r2SCAN gives the (100) surface of AuInTe2 (P21) (6.8 Å film) (remark: doubtful: it includes the strain energy of another functional's geometry) a surface energy σ of 0.02 J m⁻².

BEEF-vdW gives the (110) surface of Pd2NiTe2 (No. 72) (t_film = 10.9 Å) (remark: doubtful: it includes the strain energy of another functional's geometry) a surface energy σ of 0.75 J m⁻².

MACE-MPA-0 (machine-learned potential) gives the (001) surface of SrAl2TiO6 (No. 15) (t_film = 8.3 Å) a surface energy σ of 0.98 J m⁻².

HSE06 predicts that the (11-20) surface of LaAuAsH (P3m1) (6.5 Å film) (remark: doubtful: it includes the strain energy of another functional's geometry) has a surface energy σ of 0.71 J m⁻².

LDA gives the (110) surface of ScNbRuRh (No. 216) (t_film = 11.2 Å) (remark: doubtful: it includes the strain energy of another functional's geometry) a surface energy σ of 2.19 J m⁻².

vdW-DF-C09 gives the (101) surface of BaMgPF (No. 129) (t_film = 7.8 Å) (remark: doubtful: it includes the strain energy of another functional's geometry) a surface energy σ of 1.00 J m⁻².

SOGGA gives the (100) surface of Ti2Nb5Mo (No. 139) (t_film = 6.8 Å) (remark: doubtful: it includes the strain energy of another functional's geometry) a surface energy σ of 2.38 J m⁻².

PET-MAD-S 1.6 (machine-learned potential) gives the (100) surface of LaPd6Te2 (No. 107) (t_film = 4.1 Å) a surface energy σ of 0.93 J m⁻².